First-principles data

We ran rev-vdW-DF2 on BuOH adsorbed on bare Cu(111) (associative (non-dissociative) adsorption at 1.14 nm⁻²) and found that its minimum O-Cu distance between adsorbate O and surface Cu is 2.23 Å.